Computed values

Calculations on a sheet of B4PN3 with PET-MAD-S 1.6 (machine-learned potential) yield an average in-plane Young's modulus Y<sub>2D</sub> of 233.8 N/m.
With PET-OMat-S+D3(BJ) (machine-learned potential), we obtain for a sheet of CdPO3 an average in-plane Young's modulus Y<sub>2D</sub> of 63.38 N/m.
Calculations on an atomically thin sheet of SnC with GGA-PBEsol yield an average in-plane Young's modulus Y<sub>2D</sub> of 98.99 N/m.
With DFT-LDA, we obtain for an atomically thin sheet of SnSe<sub>2</sub> an average in-plane Young's modulus Y<sub>2D</sub> of 63.11 N/m.